Computed values

Rb3Mg2PuCl9 [P-3m1] by r²SCAN+rVV10 => me* (∥ ab) 0.41 m_0, electron effective mass along c 0.34 m_0
ordered Cs0.5Rb0.5ClO3 [C2/c, #15] by r²SCAN => hole effective mass mh* at 14° from [001] 8.2 m_0, hole eff. mass (14° from bc-plane normal) 14 m_0, b-axis hole mass mh,b 29 m_0
YLa3Sb3 [C2, #5] by r²SCAN+rVV10 => average QTAIM atomic volume of La 25.3 Å³, average QTAIM atomic volume of Y 18.7 Å³, average QTAIM atomic volume of Sb 41.0 Å³
SnPbRb2Br6 [P21/c, #14] by r²SCAN+rVV10 => effective mass of electrons 0.43 m_0
NpPbCsO6 [Imma, #74] by r²SCAN => EFG tensor eigenvalue Vzz for Np -38.7 ×10²¹ V/m², EFG asymmetry (Np) 0.22
AgBaO2 [P4/mmm, #123] by r²SCAN => imaginary part of the dielectric constant due to interband transitions at 0.5 eV 0.00, imaginary part of the dielectric constant due to interband transitions at 0.75 eV 0.02, imaginary part of the dielectric constant due to interband transitions at 1 eV 0.18, imaginary part of the dielectric constant due to interband transitions at 1.25 eV 0.58, imaginary part of the dielectric constant due to interband transitions at 1.5 eV 0.73, imaginary part of the dielectric constant due to interband transitions at 2 eV 0.80
LiTlN2O6 [C2/c, #15] by HSE => calculated minimum vertical gap between the valence and conduction bands 4.72 eV, calculated band-gap energy (incl. SOC) 4.60 eV, calculated SOC-corrected minimum direct gap 4.60 eV
Ga5Ba5Ge [P-6m2, #187] by r²SCAN => 11 component of the elastic stiffness tensor in Voigt notation 56.1 GPa, 12 component of the elastic stiffness tensor in Voigt notation 11.7 GPa, 13 component of the elastic stiffness tensor in Voigt notation 24.0 GPa, 33 component of the elastic stiffness tensor in Voigt notation 65.9 GPa, 44 component of the elastic stiffness tensor in Voigt notation 19.7 GPa